Compound; Symmetry; Method; Result
SrNi₃O₄; Cmmm; MACE-MPA-0 (machine-learned potential); softest optical mode frequency at q = 0 (negative if unstable) 79.35 cm⁻¹
Dy₃Ag₃Si₂Ge; P6̄2m; DFT (PBEsol); magnetic moment 1.6 μB per atom